Q: What does r2SCAN ΔSCF on r2SCAN+rVV10 geometries give for a surface Rh atom (bonded to 9 Rh, and to C and W of the adsorbate; 0.2 Å above the adsorbate-free surface's top heavy atom; one of 2 alike) beside reacted W(CO)6 (split into C4O4W (on Rh) and 2 × CO (on Rh)) on bare Rh(111) (coverage 1.01 per nm²) (remark: its lab check passed, but had no case like this; other products may be lower)?
A: The EB(Rh 3d5/2) (EF = 0, calibrated to one experimental line) is 306.97 eV, the Rh 3d5/2 core-level shift with respect to the substrate line is -0.25 eV, the initial-state component of the Rh 3d5/2 binding energy shift with respect to the substrate line is -0.40 eV and the final-state contribution to the Rh 3d5/2 core-level shift relative to the substrate peak is 0.15 eV.